Computed values

Task: estimate the r²SCAN result for Pd8In2As (P4/mmm).
Answer: colour parameter L* 84, CIE a* 0.00, b* value 7 and C* 7

Task: estimate the r²SCAN result for Ga5Y3 (#63).
Answer: colour parameter L* 76, CIE a* 1, b* value 1 and C* 2

Task: estimate the r²SCAN result for Nb2ScB4 (#71).
Answer: colour parameter L* 74, CIE a* 1, b* value -1 and C* 2

Q: What does r²SCAN give for Ni7Hf (#225)?
A: The colour parameter L* is 79, the CIE a* is 3, the b* value is 3 and the C* is 5.

Q: What does r²SCAN give for TiRhZn (P-3m1)?
A: The colour parameter L* is 76, the CIE a* is 3, the b* value is 3 and the C* is 4.

Task: estimate the r²SCAN result for SnAuCa4N2 (#38).
Answer: colour parameter L* 63, CIE a* -1, b* value -9 and C* 9

Q: What does r²SCAN give for CsCl-type ZnAu?
A: The colour parameter L* is 85, the CIE a* is 2, the b* value is 0.00 and the C* is 2.

Q: What does r²SCAN give for NiMg5Nd (#63)?
A: The colour parameter L* is 85, the CIE a* is 0.00, the b* value is 0.00 and the C* is 0.00.

Q: What does r²SCAN give for AlZn6CuBa2 (#166)?
A: The colour parameter L* is 83, the CIE a* is -2, the b* value is 2 and the C* is 3.

Task: estimate the r²SCAN result for GaAu2Ca (#166).
Answer: colour parameter L* 86, CIE a* -3, b* value 18 and C* 18

Q: What does r²SCAN give for Al2LaC2 (#164)?
A: The colour parameter L* is 61, the CIE a* is -3, the b* value is -3 and the C* is 4.

Task: estimate the r²SCAN result for In3Ni2Y (#63).
Answer: colour parameter L* 78, CIE a* 0.00, b* value 0.00 and C* 0.00

Task: estimate the r²SCAN+rVV10 result for Sn4AgSe8 (#166).
Answer: colour parameter L* 62, CIE a* -2, b* value -3 and C* 3

Task: estimate the r²SCAN+rVV10 result for La5GeBi4 (I4/m).
Answer: colour parameter L* 64, CIE a* 3, b* value -5 and C* 6

Q: What does r²SCAN give for Mg5In (Cm)?
A: The colour parameter L* is 96, the CIE a* is 0.00, the b* value is 0.00 and the C* is 0.00.

Task: estimate the r²SCAN result for InAu4Mg (#65).
Answer: colour parameter L* 88, CIE a* 5, b* value 8 and C* 9

Task: estimate the r²SCAN result for Ga2Zn9Sr3 (#71).
Answer: colour parameter L* 86, CIE a* -1, b* value 1 and C* 1

Q: What does r²SCAN give for Sc3CSb (#63)?
A: The colour parameter L* is 70, the CIE a* is -1, the b* value is -1 and the C* is 2.

Q: What does r²SCAN give for HfNiPdZn (F-43m)?
A: The colour parameter L* is 70, the CIE a* is -1, the b* value is 1 and the C* is 2.

Q: What does r²SCAN give for Ga3Zr5S (#193)?
A: The colour parameter L* is 76, the CIE a* is 1, the b* value is 4 and the C* is 4.

Q: What does r²SCAN give for Ga2RhFe (#123)?
A: The colour parameter L* is 77, the CIE a* is 2, the b* value is 3 and the C* is 4.

Task: estimate the r²SCAN result for CdHgAgY (#216).
Answer: colour parameter L* 81, CIE a* 8, b* value 8 and C* 12

Q: What does r²SCAN+rVV10 give for BaScP (P4/nmm)?
A: The colour parameter L* is 58, the CIE a* is -1, the b* value is 2 and the C* is 2.

Task: estimate the r²SCAN result for Ba2Au4In3Sb (P-4m2).
Answer: colour parameter L* 83, CIE a* -1, b* value 6 and C* 6

Task: estimate the r²SCAN+rVV10 result for Bi3Zr (#63).
Answer: colour parameter L* 82, CIE a* 0.00, b* value 1 and C* 1

Task: estimate the r²SCAN result for AlGa4Au3Ba2 (#115).
Answer: colour parameter L* 82, CIE a* -1, b* value 11 and C* 11

Task: estimate the r²SCAN result for Al2GaY6 (#71).
Answer: colour parameter L* 78, CIE a* 0.00, b* value 5 and C* 5

Q: What does r²SCAN give for V2Mn3Ge2 (R3m)?
A: The colour parameter L* is 77, the CIE a* is -2, the b* value is 4 and the C* is 5.

Q: What does r²SCAN give for Pt2CaB (#180)?
A: The colour parameter L* is 78, the CIE a* is 0.00, the b* value is 5 and the C* is 5.

Task: estimate the r²SCAN result for Y3Ni6Ga2 (Im-3m).
Answer: colour parameter L* 84, CIE a* -3, b* value 13 and C* 13

Q: What does r²SCAN give for LuGa3 (Pm-3m)?
A: The colour parameter L* is 87, the CIE a* is -1, the b* value is -2 and the C* is 2.

Task: estimate the r²SCAN result for Au3AgMg5 (#193).
Answer: colour parameter L* 93, CIE a* 1, b* value 5 and C* 5